Na2LuIn3Te6 (P-3m1), spin-orbit: if heavy / Ziman's formula (on r2SCAN's electron-phonon coupling, with PBEsol's spin-orbit correction) / r2SCAN phonon-limited temperature coefficient of resistivity α at room temperature with any correction for spin-orbit coupling: 0.341 % per K
Ca2PtAg (Fm-3m), spin-orbit: if heavy / Ziman's formula (on r2SCAN's electron-phonon coupling, with PBEsol's spin-orbit correction) / r2SCAN phonon-limited temperature coefficient of resistivity α at room temperature with any correction for spin-orbit coupling: 0.344 % per K
Ta2CN (P6_3/mmc), spin-orbit: if heavy / Ziman's formula (on r2SCAN's electron-phonon coupling, with PBEsol's spin-orbit correction) / r2SCAN phonon-limited temperature coefficient of resistivity α at room temperature with any correction for spin-orbit coupling: 0.416 % per K
Lu3B3N (P-3m1), spin-orbit: if heavy / Ziman's formula (on r2SCAN's electron-phonon coupling, with PBEsol's spin-orbit correction) / r2SCAN phonon-limited temperature coefficient of resistivity α at room temperature with any correction for spin-orbit coupling: 0.474 % per K
Hf4B4BiS (P-6m2), spin-orbit: if heavy / Ziman's formula (on r2SCAN's electron-phonon coupling, with PBEsol's spin-orbit correction) / r2SCAN phonon-limited temperature coefficient of resistivity α at room temperature with any correction for spin-orbit coupling: 0.382 % per K
Sc5As2Te4 (P2/m), spin-orbit: if heavy / Ziman's formula (on r2SCAN's electron-phonon coupling, with PBEsol's spin-orbit correction) / r2SCAN phonon-limited temperature coefficient of resistivity α at room temperature with any correction for spin-orbit coupling: 0.376 % per K
ScTe2 (P-3m1), spin-orbit: if heavy / Ziman's formula (on r2SCAN's electron-phonon coupling, with PBEsol's spin-orbit correction) / r2SCAN phonon-limited temperature coefficient of resistivity α at room temperature with any correction for spin-orbit coupling: 0.344 % per K
Sc4BiS2 (Cmcm) / Ziman's formula (on r2SCAN's electron-phonon coupling, with PBEsol's spin-orbit correction) / r2SCAN phonon-limited temperature coefficient of resistivity α at room temperature with any correction for spin-orbit coupling: 0.368 % per K
Hf2ZrB4N (R-3m), spin-orbit: if heavy / Ziman's formula (on r2SCAN's electron-phonon coupling, with PBEsol's spin-orbit correction) / r2SCAN phonon-limited temperature coefficient of resistivity α at room temperature with any correction for spin-orbit coupling: 0.468 % per K
Zr4P3Te (P-6m2), spin-orbit: if heavy / Ziman's formula (on r2SCAN's electron-phonon coupling, with PBEsol's spin-orbit correction) / r2SCAN phonon-limited temperature coefficient of resistivity α at room temperature with any correction for spin-orbit coupling: 0.373 % per K
Ba8Pd3Pt2 (C2/m) / Ziman's formula (on r2SCAN's electron-phonon coupling, with PBEsol's spin-orbit correction) / r2SCAN phonon-limited temperature coefficient of resistivity α at room temperature with any correction for spin-orbit coupling: 0.338 % per K
TaSn2 (P6_222), spin-orbit: if heavy / Ziman's formula (on r2SCAN's electron-phonon coupling, with PBEsol's spin-orbit correction) / r2SCAN phonon-limited temperature coefficient of resistivity α at room temperature with any correction for spin-orbit coupling: 0.349 % per K
Ta5Ru3 (R-3m), spin-orbit: if heavy / Ziman's formula (on r2SCAN's electron-phonon coupling, with PBEsol's spin-orbit correction) / r2SCAN phonon-limited temperature coefficient of resistivity α at room temperature with any correction for spin-orbit coupling: 0.363 % per K
Hf2ZrB4 (Immm), spin-orbit: if heavy / Ziman's formula (on r2SCAN's electron-phonon coupling, with PBEsol's spin-orbit correction) / r2SCAN phonon-limited temperature coefficient of resistivity α at room temperature with any correction for spin-orbit coupling: 0.448 % per K
TaMo3 (Imma), spin-orbit: if heavy / Ziman's formula (on r2SCAN's electron-phonon coupling, with PBEsol's spin-orbit correction) / r2SCAN phonon-limited temperature coefficient of resistivity α at room temperature with any correction for spin-orbit coupling: 0.380 % per K
Co2PdTe4 (Fd-3m) / Ziman's formula (on r2SCAN's electron-phonon coupling, with PBEsol's spin-orbit correction) / r2SCAN phonon-limited temperature coefficient of resistivity α at room temperature with any correction for spin-orbit coupling: 0.360 % per K
YTh2H6 (I4/mmm), spin-orbit: if heavy / Ziman's formula (on r2SCAN's electron-phonon coupling, with PBEsol's spin-orbit correction) / r2SCAN phonon-limited temperature coefficient of resistivity α at room temperature with any correction for spin-orbit coupling: 0.419 % per K
indium(II) telluride-II, spin-orbit: if heavy / Ziman's formula (on r2SCAN's electron-phonon coupling, with PBEsol's spin-orbit correction) / r2SCAN phonon-limited temperature coefficient of resistivity α at room temperature with any correction for spin-orbit coupling: 0.340 % per K
Sc5SbTe5 (C2/m) / Ziman's formula (on r2SCAN's electron-phonon coupling, with PBEsol's spin-orbit correction) / r2SCAN phonon-limited temperature coefficient of resistivity α at room temperature with any correction for spin-orbit coupling: 0.363 % per K
TiTaTc2 (Fm-3m), spin-orbit: if heavy / Ziman's formula (on r2SCAN's electron-phonon coupling, with PBEsol's spin-orbit correction) / r2SCAN phonon-limited temperature coefficient of resistivity α at room temperature with any correction for spin-orbit coupling: 0.384 % per K
Ta3B4 (Immm), spin-orbit: if heavy / Ziman's formula (on r2SCAN's electron-phonon coupling, with PBEsol's spin-orbit correction) / r2SCAN phonon-limited temperature coefficient of resistivity α at room temperature with any correction for spin-orbit coupling: 0.442 % per K
AcCdGa3 (I-4m2), spin-orbit: if heavy / Ziman's formula (on r2SCAN's electron-phonon coupling, with PBEsol's spin-orbit correction) / r2SCAN phonon-limited temperature coefficient of resistivity α at room temperature with any correction for spin-orbit coupling: 0.346 % per K
D022 hafnium trialuminide, spin-orbit: if heavy / Ziman's formula (on r2SCAN's electron-phonon coupling, with PBEsol's spin-orbit correction) / r2SCAN phonon-limited temperature coefficient of resistivity α at room temperature with any correction for spin-orbit coupling: 0.393 % per K
Lu4As3Se (Cmmm), spin-orbit: if heavy / Ziman's formula (on r2SCAN's electron-phonon coupling, with PBEsol's spin-orbit correction) / r2SCAN phonon-limited temperature coefficient of resistivity α at room temperature with any correction for spin-orbit coupling: 0.357 % per K